Calculated properties

## La$_2$NiSnO$_6$ (space group P2$_1$/c)
r²SCAN+U results
single-axis rms displacement u$_{rms}$ (La, 298 K): 0.073 Å
single-axis rms displacement u$_{rms}$ (Ni, 298 K): 0.066 Å
single-axis rms displacement u$_{rms}$ (Sn, 298 K): 0.058 Å
single-axis rms displacement u$_{rms}$ (O, 298 K): 0.085 Å

## Ba3Ag2Te4 (space group C2/m)
r²SCAN and r²SCAN+rVV10 results
electronic part of the relative permittivity (ε$_{el}$): 7.05
ionic permittivity: 7.13
RI: 2.65
n$_{max}$ − n$_{min}$: 0.058
below-gap reflectance: 0.205
optical polarizability: 49.5 Å³ per formula unit